formula & space group & system & functional & remark & result \\
\hline
orthorhombic Ga$_2$AlNP$_2$ & Imm2, orthorhombic & - & N12 & - & calculated bandgap energy 0.54 eV \\
monoclinic VNb$_5$N$_3$ & Cm, monoclinic & - & HSE06 & - & formation energy per atom -1.03 eV per atom \\
trigonal EuMn$_2$As$_2$ & P-3m1, trigonal & - & SOGGA & not the ground state & density of states within about 0.2 eV of the Fermi energy 0.969 states/eV per atom; electron spin polarization in an energy window around E$_F$ 39.62 %; maximum spin magnetic moment on a single atom 6.416 Bohr magnetons \\
TaSe2 & R-3m & +1.12% shear strain between [1-100] and [11-20] & HSE06+D3(BJ) & - & wavenumber of the lowest-lying optical phonon at the Brillouin zone centre (negative if imaginary) 159.0 cm⁻¹ \\